Simulation summary

With r2SCAN, we obtain for ZrSc3Ir6In4 (Pm) a mean distance from Sc to its 11 nearest neighbours of 2.949 Å and a mean distance from Zr to its 11 nearest neighbours of 2.989 Å.

With r2SCAN, we obtain for ZrScIr3In2 (Pm) a mean distance from Sc to its 11 nearest neighbours of 2.965 Å and a mean distance from Zr to its 11 nearest neighbours of 2.965 Å.